*CH₃CH₂I → *CH₂CH₂I + *H on (CH₃)₃CN*-precovered Mo(110), 2.9 (CH₃)₃CN* nm⁻², 1.75 nm² cell by rev-vdW-DF2 (remark: this method missed its lab check on clean surfaces' barriers; the barrier may be too high, as the path starts above the reactants' lowest state; the path may rise further; only an estimate, as no saddle converged; further bonds break past the saddle) -> ETS − EIS, with the adsorbed reactant as initial state 0.76 eV
the gas-phase reaction MoCp2 + SiH3NHSiH3 → MoH(N(SiH3)2)Cp2, second reactant: a molecular model of an imide bridge; surface modeled: silicon nitride by ωB97M-V//ωB97X-D3(BJ) (remark: not checked against measurements) -> ΔH of reaction at 298 K -97.9 kJ mol⁻¹, ΔG_rxn (100 °C, 1 bar) -16.7 kJ mol⁻¹, ΔG_rxn (200 °C, 1 bar) 4.2 kJ mol⁻¹, ΔG_rxn (300 °C, 1 bar) 24.8 kJ mol⁻¹, ΔG_rxn (400 °C, 1 bar) 45.2 kJ mol⁻¹
V_Si near the Al₂O₃/4H-SiC(0001) interface, 5.9 Å into the 4H-SiC from interface 1, the Si face, (0001), of 4H-SiC against Al2O3, at a site bonded to 4 C by DFT-HSE06 (remark: one site in one model; this method missed its lab check) -> Fermi level above the 4H-SiC VBM at which charge states -1 and -2 have equal formation energy 2.42 eV, (-1/-2) level below EC of 4H-SiC 0.72 eV, -1/-2 CTL referenced to the VBM of amorphous Al₂O₃ 3.91 eV, thermodynamic transition level (-1/-2), energy below the conduction band minimum of amorphous Al₂O₃ 1.53 eV, Fermi level above the 4H-SiC VBM at which charge states -2 and -3 have equal formation energy 2.70 eV, (-2/-3) level below EC of 4H-SiC 0.43 eV
HfSiO4 in I41/amd, B on Si's site next to Ti on Hf's site, charge 0, spin 1/2, about Cs symmetry, nucleus: O with 1 Si at 1.64 Å, 1 Ti at 2.02 Å and 1 Hf at 2.31 Å, 2.84 Å from the atom with the most spin, mean of 2 alike by PBEsol on HSE06 geometries (remark: a lower, rearranged state exists) -> isotropic ¹⁷O HFCC -2.49 MHz, ¹⁷O dipolar hyperfine coupling T (A∥ = a_iso + 2T) -4.51 MHz, CQ(¹⁷O) -2.94 MHz, net spin within the atom's Voronoi cell 0.028 electrons
interstitial Ag in amorphous Si₂N₂O, charge +1, mean over cells by RPA on r2SCAN's orbitals (remark: not checked against measurements; a learned potential made the glass; the guest binds to a flaw of the glass in some cells; from 1 of 3 cells) -> change in the 10 Å migration barrier from the lowest site, relative to r2SCAN 0.03 eV
interstitial Sb in amorphous W₆₄B₂₀N₁₆, relaxed from the largest voids, mean over sites by PBEsol on r2SCAN geometries (remark: the same calculation in r2SCAN missed its lab check; a learned potential made the glass; the glass settled further at some sites; other atoms move most in some hops; single hops understate the barrier to diffusion) -> min Em (single hop) 2.45 eV, E_sol(TS) of the lowest-barrier hop, ref. bulk Sb 4.49 eV
atomic hydrogen adsorbed on the Si-terminated (101̄2) surface of NbSi₂ with 5.2 preadsorbed chlorine atoms per nm², 1.53 nm² cell by rev-vdW-DF2 -> smallest bond length between H of the adsorbate and Si of the surface 1.51 Å
O3 adsorbed on bare zinc-blende ZnS(110), coverage 0.82 per nm², intact by ωB97M-V//r2SCAN+rVV10 (remark: the same calculation in r2SCAN+rVV10 missed its lab check; at best metastable, as a reacted form is lower in r2SCAN+rVV10) -> adsorption energy, negative when adsorption is favourable -0.30 eV
As vacancy with added S near the Al₂O₃/As-terminated In₀.₅Ga₀.₅As(001) interface, 1.1 Å into the In0.5Ga0.5As from interface 1, the upper As-terminated (001) face of In0.5Ga0.5As against Al2O3 by DFT-HSE06 (remark: one site in one model; one charge is only metastable; includes a wider rearrangement of the stack; its depth differs with its charge; this method missed its lab check) -> ε(+1/-1) − E_VBM, In₀.₅Ga₀.₅As 1.11 eV
bare Rh(111), adsorbed product of the step TaCl5 → TaCl4* + Cl*, coverage 1.01 per nm² by r2SCAN on r2SCAN+rVV10 geometries (remark: the product may have lower forms) -> work function with the adsorbate present 5.20 eV
amorphous InGaZnO_x (In/Ga/Zn molar ratio 4/1/1), O atom (bonded to 3 In and 1 Zn; 2.86 Å from the defect) at an O vacancy (charge 0; the missing O was bonded to 4 In; nearest metals In at 1.9 Å, In at 2.2 Å, In at 2.3 Å, In at 2.7 Å and In at 3.9 Å) by DFT-r2SCAN (remark: such values missed their lab check; a learned potential made the glass) -> ¹⁷O quadrupolar coupling constant C_Q 2.75 MHz, asymmetry ηQ of the quadrupole coupling tensor 0.16
polar orthorhombic (Pca21) ZrO₂ with Ca on 3.12% of the cation sites and W on 3.12% of the cation sites, stress-free, one quasi-random Zr30CaWO64 cell, uniform polarization reversal with oxygen crossing the cation planes, through Pbcm by DFT-r2SCAN (remark: not checked against measurements) -> energy barrier to polarisation reversal, ΔEb 141.8 meV per formula unit, E_reversed − E_initial (dopants fixed in place) 0.1 meV per formula unit, Ps = ΔP/2 along the c axis 69.2 μC/cm²
clean InP(110), reaction Ga(C2H5)3(g) → Ga(C2H5)2* + C2H5* (dissociative adsorption; Ga(C2H5)2 goes to the P atom and C2H5 to the In atom) at two top atoms that face each other across a trough (bare In and bare P), 1.47 nm² cell by r2SCAN+rVV10 (remark: this method missed its lab check on barriers) -> forward reaction barrier from the adsorbed state 0.10 eV, transition-state energy relative to the separated reactants -1.46 eV, energy barrier of the reverse step 0.05 eV, Ea,overall (largest energy increase from any state to a later one) 0.10 eV
amorphous In-Ga-Zn oxide (In:Ga:Zn = 2:3:1), 24 In atoms, defect-free, quenched sample 4 by DFT-r2SCAN (remark: such values missed their lab check, which had only other elements; a learned potential made the glass) -> average absolute nuclear quadrupole coupling constant C_Q of ¹¹⁵In across all sites 219 MHz, magnitude of the ¹¹⁵In quadrupole coupling constant C_Q averaged over the 17 atoms with 5 O nearest neighbors 222 MHz, magnitude of the ¹¹⁵In quadrupole coupling constant C_Q averaged over the 6 atoms with 6 O nearest neighbors 194 MHz
Co diffusion along the Σ27 (115)[1-10] symmetric tilt grain boundary in fcc Cu by DFT-PBEsol (remark: the same calculation in r2SCAN missed its lab check; may depend on the cell's width) -> activation energy for migration of the Co interstitial or interstitialcy along [552̄] 0.85 eV
Sn-doped Σ5 (310)[001] symmetric tilt grain boundary in bcc W, substituting for W, 1.26 solute atoms per nm² by r2SCAN + Landauer transport (remark: this method missed its lab check on pure metals' clean boundaries; may not be converged) -> increase in resistance-area product over the clean boundary 0.22 fΩ m², area-specific resistance 1.35 fΩ m², mean probability of electron backscattering at the interface 54.0 %, area-normalised Landauer conductance, G/A 0.4000 ×10¹⁵ S/m²